DFT results

At the HSE06+D3 level, CuIn3As2Te2 (P-4m2, No. 115) shows a formation energy of -0.3 eV/atom.

At the r2SCAN+rVV10 level, ZnGaAsS (R3m, No. 160) shows a formation energy of -0.7 eV/atom.

According to r2SCAN+U, CaMn3V4O12 (C2/m, No. 12) has a formation energy of -2.5 eV/atom.

At the DFT-r2SCAN level, Cu4ZnAl (P3m1, No. 156) shows a formation energy of -0.1 eV/atom.